DFT results

* an isolated pair of neutral Al and K atoms, lowest electronic state found, positive if the K end is positive: scalar-relativistic r²SCAN dipole moment function μ(R) at R = 0.9 Å 4.93 D, dipole moment function μ(R) at R = 1 Å 5.54 D, dipole moment function μ(R) at R = 1.1 Å 5.60 D, dipole moment function μ(R) at R = 1.2 Å 5.79 D, dipole moment function μ(R) at R = 1.3 Å 6.04 D, dipole moment function μ(R) at R = 1.4 Å 6.28 D
* free pair of neutral barium and lanthanum atoms, lowest electronic state found, positive if the La end is positive: scalar-relativistic r²SCAN dipole moment function μ(R) at R = 1.4 Å -0.03 D, dipole moment function μ(R) at R = 1.5 Å 0.14 D, dipole moment function μ(R) at R = 1.6 Å 0.35 D, dipole moment function μ(R) at R = 1.8 Å 0.38 D, dipole moment function μ(R) at R = 2 Å -0.04 D, dipole moment function μ(R) at R = 2.2 Å -0.60 D
* free pair of neutral boron and mercury atoms, lowest electronic state found, positive if the Hg end is positive: scalar-relativistic r²SCAN dipole moment function μ(R) at R = 0.5 Å -0.38 D, dipole moment function μ(R) at R = 0.6 Å -1.51 D, dipole moment function μ(R) at R = 0.7 Å -2.11 D, dipole moment function μ(R) at R = 0.8 Å -1.20 D, dipole moment function μ(R) at R = 0.9 Å -0.59 D, dipole moment function μ(R) at R = 1 Å -0.05 D
* gaseous [ZnFCl]2: PBE0-D3(BJ) molecular dipole moment 0.01 D, orbital energy of the HOMO -9.07 eV, calculated ΔE_HOMO-LUMO 6.81 eV, zero-point vibrational correction 19.3 kJ/mol, S°(298 K) 390 J/(mol K), harmonic frequency of the mode with the highest IR intensity 507 cm-1
* an isolated pair of neutral Be and Mg atoms, lowest electronic state found, positive if the Mg end is positive: scalar-relativistic r²SCAN dipole moment function μ(R) at R = 2 Å 1.55 D, dipole moment function μ(R) at R = 2.2 Å 0.44 D, dipole moment function μ(R) at R = 2.4 Å 0.49 D, dipole moment function μ(R) at R = 2.6 Å 0.52 D
* gaseous BH2(tBu): PBE0-D3(BJ) molecular dipole moment 0.67 D, orbital energy of the HOMO -8.11 eV, calculated ΔE_HOMO-LUMO 6.92 eV, zero-point vibrational correction 370.6 kJ/mol, S°(298 K) 334 J/(mol K), harmonic frequency of the mode with the highest IR intensity 2638 cm-1
* gaseous Pd(OAc), name: (acetato)palladium: ωB97M-V without VV10//ωB97X-D3(BJ) electric dipole moment 1.91 D
* gaseous MoBr4: PBE0-D3(BJ) molecular dipole moment 0.00 D, orbital energy of the HOMO -7.07 eV, calculated ΔE_HOMO-LUMO 3.52 eV, zero-point vibrational correction 9.1 kJ/mol, S°(298 K) 406 J/(mol K), harmonic frequency of the mode with the highest IR intensity 323 cm-1
* gaseous InMe2Cl, name: chlorodimethylindium: ωB97M-V without VV10//ωB97X-D3(BJ) electric dipole moment 3.72 D
* an isolated pair of neutral Mg and Br atoms, lowest electronic state found, positive if the Br end is positive: scalar-relativistic r²SCAN dipole moment function μ(R) at R = 1.2 Å 0.82 D, dipole moment function μ(R) at R = 1.3 Å 0.35 D, dipole moment function μ(R) at R = 1.4 Å -0.01 D, dipole moment function μ(R) at R = 1.5 Å -0.27 D, dipole moment function μ(R) at R = 1.6 Å -0.51 D, dipole moment function μ(R) at R = 1.8 Å -1.05 D
* free pair of neutral calcium and copper atoms, lowest electronic state found, positive if the Cu end is positive: scalar-relativistic r²SCAN dipole moment function μ(R) at R = 0.2 Å 1.01 D, dipole moment function μ(R) at R = 0.25 Å 1.14 D, dipole moment function μ(R) at R = 0.3 Å 0.87 D, dipole moment function μ(R) at R = 0.35 Å -0.44 D, dipole moment function μ(R) at R = 0.4 Å -3.51 D, dipole moment function μ(R) at R = 0.45 Å -4.36 D
* gaseous SiF2(OEt), name: ethoxodifluorosilicon: ωB97M-V without VV10//ωB97X-D3(BJ) electric dipole moment 2.70 D